Within r²SCAN+rVV10, an atomically thin sheet of Br12LiNaNb2 (space group No. 7) (1 layer) (remark: doubtful) is found to have an ionisation energy of 7.00 eV.
Within GGA-PBEsol, the (10-10) surface of wurtzite ClCu (space group No. 186) (16.6 Å film) is found to have an ionisation energy of 5.21 eV.
Within PW91, the (11-20) surface of In2NP (space group No. 156) (7.8 Å film) is found to have an ionisation energy of 5.26 eV.
Within GGA-PBE, the (11-20) surface of GaAlN2 (space group P3m1) (4.7 Å film) is found to have an ionisation energy of 5.45 eV.
The (100) surface of ordered Sn0.5Si0.5O2 (space group No. 82) (5.3 Å film) was studied in GGA-PBEsol, where its ionisation energy equals 7.73 eV.
Within GGA-PBE, the (11-20) surface of AsB2Sb (space group No. 160) (3.6 Å film) is found to have an ionisation energy of 5.13 eV.
Within GGA-PBE, the (100) surface of BaHfO6SrZr (space group No. 82) (5.9 Å film) is found to have an ionisation energy of 4.94 eV.
Within GGA-PBE, an atomically thin sheet of Hf3S4Se4Zr (space group No. 6) (2 layers) is found to have an ionisation energy of 5.81 eV.